Q: What does DFT-r2SCAN give for Zr₆CrIn₂ (space group P6̄2m)?
A: The electrons per atom (filled shells, Zr 4d) is 3.0, the band centre from the Fermi level (filled shells, Zr 4d) is -1.31 eV, the electrons per atom (filled shells, Cr 3d) is 5.0, the band centre from the Fermi level (filled shells, Cr 3d) is -1.98 eV, the electrons per atom (filled shells, In 5s) is 1.2 and the band centre from the Fermi level (filled shells, In 5s) is -5.78 eV.

Task: estimate the DFT-r2SCAN result for ErCoC₂ (space group Amm2).
Answer: electrons per atom (filled shells, Er 5d) 2.0, band centre from the Fermi level (filled shells, Er 5d) -4.04 eV, electrons per atom (filled shells, Co 3d) 7.8, band centre from the Fermi level (filled shells, Co 3d) -1.89 eV, electrons per atom (filled shells, C 2p) 3.3 and band centre from the Fermi level (filled shells, C 2p) -5.24 eV

Task: estimate the DFT-r2SCAN result for Y₂SnN (space group P6₃/mmc).
Answer: electrons per atom (filled shells, Y 4d) 1.8, band centre from the Fermi level (filled shells, Y 4d) -2.59 eV, electrons per atom (filled shells, Sn 5s) 1.5, band centre from the Fermi level (filled shells, Sn 5s) -7.28 eV, electrons per atom (filled shells, Sn 5p) 2.8 and band centre from the Fermi level (filled shells, Sn 5p) -2.28 eV

Q: What does r2SCAN+U give for RaCo(SO₄)₂ (space group P1̄)?
A: The electrons per atom (filled shells, Co 3d) is 7.2, the band centre from the valence band top (filled shells, Co 3d) is -2.22 eV, the electrons per atom (filled shells, S 3p) is 1.2, the band centre from the valence band top (filled shells, S 3p) is -6.74 eV, the electrons per atom (filled shells, O 2p) is 5.0 and the band centre from the valence band top (filled shells, O 2p) is -3.53 eV.